{"compound": "KW2O5(AsO4)", "space_group": "P212121, #19", "method": "r2SCAN", "average Bader volume of K [Å³]": 20.1, "average Bader volume of W [Å³]": 8.9, "average Bader volume of As [Å³]": 7.6, "average Bader volume of O [Å³]": 15.6}
{"compound": "Cr3Mn3P2", "space_group": "C2, #5", "method": "r2SCAN", "average Bader volume of Cr [Å³]": 12.5, "average Bader volume of Mn [Å³]": 11.5, "average Bader volume of P [Å³]": 17.2}
{"compound": "BaCoRuO6", "space_group": "P312", "method": "r2SCAN+U", "average Bader volume of Ba [Å³]": 25.1, "average Bader volume of Co [Å³]": 6.9, "average Bader volume of Ru [Å³]": 9.2, "average Bader volume of O [Å³]": 13.9}
{"compound": "Ca2LaZn2Ge2", "space_group": "R-3m, #166", "method": "r2SCAN+rVV10", "average Bader volume of Ca [Å³]": 29.0, "average Bader volume of La [Å³]": 23.3, "average Bader volume of Zn [Å³]": 21.0, "average Bader volume of Ge [Å³]": 29.5}
{"compound": "Na2LiTl3I6", "space_group": "C2/m, #12", "method": "r2SCAN+rVV10", "average Bader volume of Na [Å³]": 10.2, "average Bader volume of Li [Å³]": 4.5, "average Bader volume of Tl [Å³]": 33.2, "average Bader volume of I [Å³]": 51.4}
{"compound": "Sr2SnMoO6", "space_group": "P21/c", "method": "r2SCAN", "average Bader volume of Sr [Å³]": 15.9, "average Bader volume of Sn [Å³]": 9.6, "average Bader volume of Mo [Å³]": 10.5, "average Bader volume of O [Å³]": 13.2}
{"compound": "Ba3ScBi3", "space_group": "P21/c, #14", "method": "r2SCAN+rVV10", "average Bader volume of Ba [Å³]": 32.6, "average Bader volume of Sc [Å³]": 14.2, "average Bader volume of Bi [Å³]": 61.3}
{"compound": "LaCoPdSi2", "space_group": "I-4m2, #119", "method": "r2SCAN", "average Bader volume of La [Å³]": 20.3, "average Bader volume of Co [Å³]": 14.2, "average Bader volume of Pd [Å³]": 19.2, "average Bader volume of Si [Å³]": 16.7}
{"compound": "GaSeBr7", "space_group": "Pc, #7", "method": "r2SCAN+rVV10", "average Bader volume of Ga [Å³]": 12.6, "average Bader volume of Se [Å³]": 18.1, "average Bader volume of Br [Å³]": 37.0}
{"compound": "Ag2ZnO2", "space_group": "P43212, #96", "method": "r2SCAN", "average Bader volume of Ag [Å³]": 17.8, "average Bader volume of Zn [Å³]": 10.6, "average Bader volume of O [Å³]": 12.3}
{"compound": "Li4SnSiO6", "space_group": "C2, #5", "method": "r2SCAN", "average Bader volume of Li [Å³]": 2.9, "average Bader volume of Sn [Å³]": 9.6, "average Bader volume of Si [Å³]": 2.6, "average Bader volume of O [Å³]": 13.6}
{"compound": "Y8PdAg2", "space_group": "C2/m, #12", "method": "r2SCAN", "average Bader volume of Y [Å³]": 22.4, "average Bader volume of Pd [Å³]": 43.0, "average Bader volume of Ag [Å³]": 41.0}
{"compound": "Mo13Mn3", "space_group": "Amm2, #38", "method": "r2SCAN", "average Bader volume of Mo [Å³]": 15.9, "average Bader volume of Mn [Å³]": 12.7}
{"compound": "Ni2SnAs", "space_group": "Pmmn", "method": "r2SCAN", "average Bader volume of Ni [Å³]": 12.3, "average Bader volume of Sn [Å³]": 19.5, "average Bader volume of As [Å³]": 17.4}
{"compound": "Na2Sc2Bi2O", "space_group": "I4/mmm", "method": "r2SCAN", "average Bader volume of Na [Å³]": 10.3, "average Bader volume of Sc [Å³]": 11.5, "average Bader volume of Bi [Å³]": 52.2, "average Bader volume of O [Å³]": 15.5}
{"compound": "La4RhGa3", "space_group": "Pmm2, #25", "method": "r2SCAN", "average Bader volume of La [Å³]": 25.8, "average Bader volume of Rh [Å³]": 27.6, "average Bader volume of Ga [Å³]": 27.5}
{"compound": "C13H10Br2N2O", "space_group": "C2/c, #15", "method": "r2SCAN+rVV10", "average Bader volume of C [Å³]": 10.0, "average Bader volume of H [Å³]": 5.5, "average Bader volume of O [Å³]": 15.6, "average Bader volume of N [Å³]": 14.0, "average Bader volume of Br [Å³]": 37.7}
{"compound": "Eu5Ge3", "space_group": "I4/mcm", "method": "r2SCAN", "average Bader volume of Eu [Å³]": 24.4, "average Bader volume of Ge [Å³]": 36.4}
{"compound": "Tl2TiBrCl5", "space_group": "I4mm, #107", "method": "r2SCAN+rVV10", "average Bader volume of Tl [Å³]": 29.4, "average Bader volume of Ti [Å³]": 8.2, "average Bader volume of Br [Å³]": 30.9, "average Bader volume of Cl [Å³]": 27.5}
{"compound": "Sr2Rh4Ge3Sb", "space_group": "P-4m2, #115", "method": "r2SCAN", "average Bader volume of Sr [Å³]": 17.6, "average Bader volume of Rh [Å³]": 21.2, "average Bader volume of Ge [Å³]": 17.9, "average Bader volume of Sb [Å³]": 21.4}
{"compound": "AgBiOTe", "space_group": "P4/nmm", "method": "r2SCAN", "average Bader volume of Ag [Å³]": 19.4, "average Bader volume of Bi [Å³]": 20.3, "average Bader volume of O [Å³]": 13.0, "average Bader volume of Te [Å³]": 32.3}
{"compound": "Mg3InN", "space_group": "Pm-3m", "method": "r2SCAN", "average Bader volume of Mg [Å³]": 6.0, "average Bader volume of In [Å³]": 43.8, "average Bader volume of N [Å³]": 21.1}
{"compound": "Ru2ZnGe", "space_group": "Fm-3m, #225", "method": "r2SCAN", "average Bader volume of Ru [Å³]": 15.5, "average Bader volume of Zn [Å³]": 10.0, "average Bader volume of Ge [Å³]": 12.3}
{"compound": "RbTlGe2F6", "space_group": "C2/c, #15", "method": "r2SCAN", "average Bader volume of Rb [Å³]": 27.5, "average Bader volume of Tl [Å³]": 31.8, "average Bader volume of Ge [Å³]": 21.8, "average Bader volume of F [Å³]": 16.9}
{"compound": "TmNi2Ge2", "space_group": "I4/mmm, #139", "method": "r2SCAN", "average Bader volume of Tm [Å³]": 15.3, "average Bader volume of Ni [Å³]": 13.6, "average Bader volume of Ge [Å³]": 17.6}
{"compound": "C6H3N5O6", "space_group": "Pca21, #29", "method": "r2SCAN+rVV10", "average Bader volume of C [Å³]": 9.3, "average Bader volume of H [Å³]": 5.3, "average Bader volume of O [Å³]": 15.8, "average Bader volume of N [Å³]": 7.9}
{"compound": "NaBiCu2F8", "space_group": "I422", "method": "r2SCAN+U", "average Bader volume of Na [Å³]": 8.0, "average Bader volume of Bi [Å³]": 15.7, "average Bader volume of Cu [Å³]": 10.2, "average Bader volume of F [Å³]": 13.6}
{"compound": "PbCrOsO6", "space_group": "P312, #149", "method": "r2SCAN", "average Bader volume of Pb [Å³]": 20.7, "average Bader volume of Cr [Å³]": 7.2, "average Bader volume of Os [Å³]": 9.9, "average Bader volume of O [Å³]": 13.4}
{"compound": "Cu4PtO5", "space_group": "P2/m, #10", "method": "r2SCAN+U", "average Bader volume of Cu [Å³]": 10.8, "average Bader volume of Pt [Å³]": 15.8, "average Bader volume of O [Å³]": 10.7}
{"compound": "Li2CaSiSe4", "space_group": "I-42m, #121", "method": "r2SCAN", "average Bader volume of Li [Å³]": 3.9, "average Bader volume of Ca [Å³]": 15.3, "average Bader volume of Si [Å³]": 7.7, "average Bader volume of Se [Å³]": 37.4}
{"compound": "SrLaCuS3", "space_group": "Pnma, #62", "method": "r2SCAN", "average Bader volume of Sr [Å³]": 18.4, "average Bader volume of La [Å³]": 20.7, "average Bader volume of Cu [Å³]": 13.6, "average Bader volume of S [Å³]": 27.3}
{"compound": "Rh3Pt4Cu2", "space_group": "C2/m, #12", "method": "r2SCAN", "average Bader volume of Rh [Å³]": 13.9, "average Bader volume of Pt [Å³]": 16.1, "average Bader volume of Cu [Å³]": 10.1}